DFT results

The (001) surface plane of titanium nitride (TiN) (t_film = 14.7 Å) was studied in PET-OMAD-S (machine-learned potential), where its surface formation energy equals 1.4 J/m^2.
Within PBEsol, an orthorhombic zinc germanium nitride(010) slab (space group Pna21, #33) (t_film = 16.2 Å) (remark: doubtful: it includes the strain energy of another functional's geometry) is found to have a surface formation energy of 1.8 J/m^2.
a B3 magnesium selenide(110) slab (t_film = 16.8 Å) was studied in PBEsol, where its surface formation energy equals 0.5 J/m^2.
Within PBE, a B1 aluminum nitride(001) slab (t_film = 6.1 Å) is found to have a surface formation energy of 1.3 J/m^2.